Task: estimate the r2SCAN result for Cd2AsBr (space group P-4m2, No. 115).
Answer: theoretical band gap 0.9 eV

Task: estimate the r2SCAN result for TaNiB (space group P-62m, No. 189).
Answer: theoretical band gap 0.0 eV

Task: estimate the PBE0 result for LiFe2CrO4 (space group C2, No. 5).
Answer: theoretical band gap 3.8 eV

Task: estimate the r²SCAN+rVV10 result for ordered ZrSe1.5S0.5 (space group P-3m1, No. 164).
Answer: theoretical band gap 0.7 eV

Task: estimate the HSE06 result for CsLiCd3Te4 (space group R3m, No. 160).
Answer: theoretical band gap 1.6 eV

Q: What does HSE06 give for RbBe3O2N (space group Amm2, No. 38)?
A: The theoretical band gap is 2.4 eV.

Task: estimate the PBE result for KSrSb (space group P6_3/mmc, No. 194).
Answer: theoretical band gap 0.5 eV

Task: estimate the DD-r²SCANH with spin-orbit coupling result for BaHgO2 (space group P6_3/mmc, No. 194).
Answer: theoretical band gap 5.1 eV

Task: estimate the HSEsol result for CsGaI4 (space group Pnma, No. 62).
Answer: theoretical band gap 3.3 eV

Q: What does HSE06 give for Ca3Mg3Sb4 (space group R3m)?
A: The theoretical band gap is 1.4 eV.

Q: What does r2SCAN give for BaCaSn (space group F-43m, No. 216)?
A: The theoretical band gap is 0.6 eV.

Task: estimate the r²SCAN+rVV10 result for Tl2Ag2HfSe4 (space group P4_2/nnm, No. 134).
Answer: theoretical band gap 1.5 eV